{"formula": "β-silicon carbide", "case": "Fe at an interstitial site, neutral charge state, spin moment 2 μ_B, defect density 1×10²⁰ cm⁻³", "xc": "PBEsol (partly with r2SCAN force constants) + T-matrix and Boltzmann transport", "remark": "the same calculation in r2SCAN missed its lab check; leaves out scattering by the defect's spin or reorientation; may not be converged in the phonon mesh; from a small supercell, whose images affect the defect strongly; the force constants are rough", "lattice thermal conductivity (T = 300 K, boundary mean free path Λ_b = 20 nm) [W/m-K]": 26.9, "lattice thermal conductivity (T = 300 K, boundary mean free path Λ_b = 100 nm) [W/m-K]": 54.0, "lattice thermal conductivity (T = 300 K, boundary mean free path Λ_b = 1000 nm) [W/m-K]": 88.6}